First-principles data

When a free-standing (110) slab of zinc blende (F-43m) ZnO, 10 cation layers thick (indexed on a 4.5 × 4.5 × 4.5 Å cell, 2×2 cell, with 3 HF taken up on each face per 58 Å² cell) is calculated with r²SCAN+rVV10 (remark: not checked against measurements), the surface energy (mean of both faces, relative to the crystal and free HF at 0 K) is -0.17 J/m2, the energy relative to the bulk wurtzite (P63mc) phase and free HF at 0 K is -13.6 meV per cation, the energy of the crystal that it was cut from relative to the bulk wurtzite (P63mc) phase is 17.1 meV per cation and the energy change from the bare film (per HF taken up, negative if favorable) is -1.834 eV.

We ran PBEsol on rescaled r²SCAN geometries on an unsupported (0001) film with a thickness of 3.94 nm, made of Ti (titanium) (No. 194) (17 atomic layers) (remark: functionals differ widely on its moments) and found that its density of states at the Fermi level is 1.09 states/(eV atom).

When the homogeneous gas reaction in which WH2Cl3 and BH3 swap ligands to yield WH3Cl2 and BH2Cl is calculated with collision-limit rate theory on ωB97M-V//ωB97X-D3(BJ) (remark: not checked against measurements; no saddle was found, and the real rate may be far lower; a structure keeps a stray imaginary mode; strong spin-orbit coupling is left out), the log10 of an upper bound on the rate constant in cm³ molecule⁻¹ s⁻¹ (100 °C, high-pressure limit) is -9.7, the log10 of an upper bound on the rate constant in cm³ molecule⁻¹ s⁻¹ (200 °C, high-pressure limit) is -9.6, the log10 of an upper bound on the rate constant in cm³ molecule⁻¹ s⁻¹ (300 °C, high-pressure limit) is -9.5 and the log10 of an upper bound on the rate constant in cm³ molecule⁻¹ s⁻¹ (400 °C, high-pressure limit) is -9.4.

We ran RPBE//r²SCAN+rVV10 on the reaction O-AlMeCl* + NH3 → O-AlMe(NH2)* + HCl (co-reactant's ligand exchange; following O-H* + AlMe2Cl → O-AlMeCl* + CH4; the grafted Al is bonded to one O and one OH of the surface) on hydroxylated α-cristobalite SiO2(101) (single silanols, 4.9 OH/nm²) (1.63 nm² cell) (remark: not checked against measurements) and found that its reaction energy (from the separated reactants to the separated products, at the best site found) is 0.78 eV.

We ran LAK on r²SCAN geometries on an O atom (bonded to 2 Ga and 1 Zn at 1.82 to 2.04 Å) in amorphous Ga-Zn oxide (Ga:Zn = 2:1) (defect-free, quenched sample 7) (remark: such values missed their lab check; a learned potential made the glass) and found that its quadrupole coupling C_Q of ¹⁷O is 6.29 MHz.

When a single interstitial Ni atom in a-GeO2 (charge 0, mean over cells' lowest sites) is calculated with DD-PBE0 on r²SCAN geometries (remark: not checked against measurements; a learned potential made the glass), the solution energy (against a free Ni atom) is -3.11 eV.

We ran RPBE on r²SCAN geometries on an extra In atom in amorphous Ni50Zr50 (relaxed from the largest voids, mean over sites) (remark: not checked against measurements; a learned potential made the glass) and found that its solution energy (against bulk In) is 0.18 eV and its solution energy at the easiest hop's saddle (against bulk In) is 1.32 eV.

We ran HSE06 on r²SCAN geometries on a Zn atom (bonded to 4 O; 2.89 Å from the defect) at an O vacancy holding one H (charge +1; as H on metal; the missing O was bonded to 3 Zn; nearest metals Zn at 1.7 Å, Zn at 1.8 Å, Zn at 2.7 Å, Zn at 2.9 Å and Zn at 3.2 Å) in amorphous In-Zn-O with In:Zn = 1:2 (remark: such values missed their lab check; a learned potential made the glass; the sign means little, as η is near 1) and found that its quadrupole coupling C_Q of ⁶⁷Zn is -24.5 MHz.

When gaseous Hf(OMe)4(PMe3) (name: tetramethoxo(trimethylphosphine)hafnium) is calculated with ωB97X-D3(BJ), the zero-point energy is 7.637 eV.

When a C atom (bonded to 3 H and C) of intact adsorbed EtOH on monoclinic HfO2(001) after fluorination, with 7.6 F atoms/nm² in bridge sites (coverage 0.95 per nm²) is calculated with r²SCAN on r²SCAN+rVV10 geometries (remark: one of several forms of this termination; the surface is metastable, as it has a lower form), the Bader charge of C (ground state) is 0.06 e, the Bader charge of C (with the core hole, counting its charge) is -1.15 e and the adsorbate's gain of Bader electrons with the core hole (which overstates the charge transfer) is 0.09.

When an In atom (with a share of the trapped electrons; neighbours O at 2.11, 2.18 and 2.25 Å; nearest metal In at 2.89 Å; 4.06 Å from the defect) at interstitial H (charge -1; as a hydroxyl; nearest metals Zn at 2.4 Å, In at 2.5 Å, Zn at 2.7 Å, In at 2.9 Å and In at 3.0 Å) in amorphous In-Ga-Zn-O (In:Ga:Zn = 2:1:2) is calculated with HSE06 on r²SCAN geometries (remark: such values missed their lab check, which had only other elements; a learned potential made the glass; it may ionize in a larger cell; metals trap two of the electrons, and in HSE06 such forms are almost never as stable as charge +1), the quadrupole coupling C_Q of ¹¹⁵In is -332 MHz and the field-gradient asymmetry η is 0.76.

We ran DD-PBE0 on HSE06 geometries on strontium incorporated on the aluminum sublattice in AlN (aluminum nitride) (charge +2, spin 3/2, about Cs symmetry, nucleus: N with 4 Al at 1.87 to 1.89 Å, 2.78 Å from the atom with the most spin) (remark: the ground state is unsure) and found that its isotropic ¹⁴N hyperfine coupling a is 1.32 MHz, its axial ¹⁴N hyperfine coupling b (A∥ = a + 2b) is 1.37 MHz, its quadrupole coupling eQVzz/h of ¹⁴N is 0.27 MHz and its net spin on the atom (in its Voronoi cell) is 0.072 electrons.

We ran r²SCAN on HSE06 geometries on the complex formed by silicon incorporated on the indium sublattice and hydrogen at an interstitial site in InP (indium phosphide) (charge +1, spin 1/2, about C3v symmetry, nucleus: In with 4 P at 2.54 to 2.55 Å, 2.55 Å from the atom with the most spin, mean of 3 alike) (remark: this charge is never the stable one) and found that its net spin on the atom (in its Voronoi cell) is 0.002 electrons.

When Hf(NMe2)4 adsorbed on Ge(111), with one H on each top Ge atom (coverage 0.80 per nm², intact) is calculated with r²SCAN+rVV10, the deformation energy of the surface is 0.03 eV, the deformation energy of the adsorbate is 0.05 eV, the interaction energy of the deformed adsorbate and surface is -0.66 eV and the nonlocal dispersion term of the adsorption energy is -0.54 eV.

We ran harmonic transition-state theory on RPBE//rev-vdW-DF2 on the reaction MoCp(CO)(NO)* → MoCp(NO)* + CO* on Mo(321) and found that its log10 of the forward rate constant in s⁻¹ (200 °C) is 7.4, its log10 of the forward rate constant in s⁻¹ (300 °C) is 8.4, its log10 of the forward rate constant in s⁻¹ (400 °C) is 9.1 and its log10 of the backward rate constant in s⁻¹ (300 °C, per site at unit coverages) is 10.7.

We ran HSE06 ΔSCF on r²SCAN geometries on the O atom (of those within 4 Å) whose 1s level changes most at an O vacancy holding two H (charge 0) in amorphous In-Ga-Zn-O (In:Ga:Zn = 1:2:1) (remark: not checked against measurements; a learned potential made the glass; some sites include a lasting rearrangement of the glass) and found that its core-level O 1s binding-energy shift (relative to its element's mean in the defect-free film, mean over 8 sites) is -0.35 eV, its core-level O 1s binding-energy shift (relative to its element's mean in the defect-free film, lowest of 8 sites) is -0.84 eV, its core-level O 1s binding-energy shift (relative to its element's mean in the defect-free film, highest of 8 sites) is 0.29 eV and its scatter (1σ) of the core-level O 1s binding-energy shift (over 8 sites) is 0.42 eV.